Task: estimate the PBEsol result for TaNbC (space group Cm).
Answer: energy of formation -0.59 eV/atom